formula  space group  case  method  ideal shear strength of the (001) planes along a [GPa]  shear strain at the peak stress [%]
Au2Ti4N3  P-3m1  plane: (0 0 1), along: 1 0 0  DFT (r2SCAN)  2.3  4